Calculations on Ca4KSb3 [P4/mmm, No. 123] with GGA-PBEsol yield an E_f of -0.78 eV atom⁻¹. With MACE-MPA-0 (machine-learned potential), we obtain for LiY3Mg2 [P4/mmm, No. 123] an E_f of -0.03 eV atom⁻¹. With rVV10, we obtain for L12 Cu3Fe (remark: not the ground state) an E_f of 0.22 eV atom⁻¹. With PBEsol on HSE06 bands + spin-orbit coupling, we obtain for AlBN2 [Cm] (-0.5% biaxial strain in the (100) plane) a mean mobility of electrons over crystal directions at 300 K of 137.8 cm²/Vs, a directionally averaged electron mobility in the plane of the applied strain at T = 300 K of 143.8 cm²/Vs and a cross-plane electron mobility (normal to the strained plane, 300 K) of 125.7 cm²/Vs. Calculations on Ba2OsBiO6 [R-3] (at 1.5 GPa) with r²SCAN+SOC (remark: not the ground state) yield a net magnetization of 0.29 μB/atom. Calculations on SiGe [Cm] (at 3 GPa) with HISS+SOC yield a calculated Eg^dir of 1.794 eV. Calculations on Ba5N2S2 [C2/m, No. 12] with GGA-PBEsol yield a polycrystalline shear wave velocity of 1.726 km/s and a ΘD (elastic) of 188.3 K. With rVV10, we obtain for NiSr2I6 [C2/m, No. 12] a mean atomic volume of 35.9 Å³ per atom.